First-principles data

1. hydroxylated monoclinic HfO2(-111), with 2.3 terminal OH, 2.3 bridging OH and 2.3 H2O per nm², one impact of a neutral 25 eV Ar atom, incident along the normal, aimed at a point 0.1 Å from the highest Hf atom, on a line that passes 1.78 Å from O 1.0 Å below the top and 0.10 Å from Hf 2.1 Å below the top, slab at 0 K, at the moment of the greatest force on the projectile: RPBE on r2SCAN geometries (remark: not checked against measurements; one trajectory, not a mean) potential energy relative to the slab at rest and the projectile at infinity 20.98 eV
2. (111) face of silicon with one hydrogen atom bonded to each outermost atom, one impact of a neutral 25 eV Ar atom, incident along the normal, aimed at a point 0.1 Å from the highest Si atom, on a line that passes 0.10 Å from H 1.5 Å above the top and 0.10 Å from Si at the top, slab at 0 K, at the moment of the greatest force on the projectile: RPBE on r2SCAN geometries (remark: not checked against measurements; one trajectory, not a mean) potential energy relative to the slab at rest and the projectile at infinity 7.64 eV